DFT results

[MACE-MPA-0 (machine-learned potential)] La₂Ag₂Si₃O₁₀ [I4/mmm, no. 139]: volume = 11 Å³/atom
[PET-OMat-S+D3(BJ) (machine-learned potential)] Ca3Ag3As2P [P-6]: energy relative to the P-62m order = -3.617 meV/atom
[HSE06@PBE] Cs2PdC2 [P-3m1]: calculated band gap = 2.7 eV
[GGA-PBEsol] ordered Sn₀.₂₅Ge₀.₂₅Si₀.₅O₂ [Cmm2, no. 35], +1.6% biaxial strain in the (100) plane: mean electron mass = 0.28 m_e
[GGA-PBEsol] Ag3Cu2NiSn2 [Pm], +3% biaxial strain in the (001) plane: calculated band gap = 0.0 eV
[r²SCAN] MoNb [Pm-3m, no. 221]: volume = 17 Å³/atom
[GGA-PBEsol] Co₃RuSi₈ [Cmmm, no. 65], -2.25% biaxial strain in the (001) plane (remark: doubtful): energy relative to the unstrained cell = 11.51 meV/atom
[GFN1-xTB (tight binding)] ZrSi5N8 [R-3m]: calculated smallest direct gap = 1.290 eV